Crystal  Space group  Case  Method  Remark  Result
B1 AlN(110)  -  thickness t = 15.7 Å  PBEsol  -  mean distance to the nearest neighbour 1.980 Å; distance between the film's outermost nuclei 14.22 Å; shortest distance between two atoms 1.927 Å
Sc2TaNbO8  C2  -  MACE-MPA-0 (machine-learned potential)  -  transverse speed of sound in a polycrystal 2.723 km/s; elastic Debye temperature 405.5 K
Hf2AgLaO6  Pmn21  neutral Hf-site vacancy (VHf), 40-atom simulation cell, with respect to the elemental phases  SevenNet-l3i5+D3(BJ) (machine-learned potential)  -  formation energy 13.22 eV
Hf2ZrTiO8  P-42m  La substituting for Zr, 1 in 4  PBEsol  -  net spin moment of the cell 1 μB; largest spin moment on one atom 0.058 μB
Si2CGe  P3m1  Ga at the Si position (GaSi) (next to 4 C), doped with 25% gallium  SCAN  -  density of states within about 0.4 eV of the Fermi level 0.135 states/eV per atom
Al2Ta3Ti3C4  P-3m1  Zr at the Ta position (ZrTa) (6-fold site), 1 out of 12  PBE  -  density of states within about 0.4 eV of the Fermi level 0.309 states/eV per atom
Zn3HgCd4Te8  C2  -  PBEsol+D3(BJ)  doubtful: it includes the strain energy of another functional's geometry  formation energy -0.16 eV/atom
AlB3N2P2  Cm  two-dimensional (2D) nanosheet, 1-layer-thick film  r²SCAN+D3(BJ)  -  electron affinity 3.52 eV
ZnSiN2  R3m  Cu at the Zn position (CuZn), 1 out of 7  PBE  -  substitution energy 1.50 eV
Al2GaIn2As5  Cm  -  PBEsol  -  volume 24.8 Å³/atom
ordered Si0.5Ge0.5  Cm  -  PBE  -  lattice constant a 6.871 Å; lattice constant b 3.967 Å; lattice constant c 22.80 Å
AlInSc2O6  R3  Sn at the Al position (SnAl), 1 out of 4  LDA  -  lattice constant a 5.230 Å; lattice constant c 13.90 Å; mean distance from the doped site to its 6 nearest neighbours 2.075 Å; change in volume per atom 3.087 %
CoNi4  C2/m  (001) surface, 15.7 Å film  WC  -  density of states within about 0.2 eV of the Fermi level 1.426 states/eV per atom; spin polarisation near the Fermi level -76.85 %; largest spin moment on one atom 1.703 μB
AgCuNiSn  F-43m  (110) surface, 8.7 Å film  PBEsol  -  calculated band gap 0.00 eV
NaCrSe2  R-3m  (11-20) surface, 3.7 Å film  PBEsol  -  work function 4.03 eV
CrHf2N3  P-3m1  -  PBE  -  density of states within about 0.2 eV of the Fermi level 0.323 states/eV per atom; spin polarisation near the Fermi level -10.86 %; largest spin moment on one atom 2.015 μB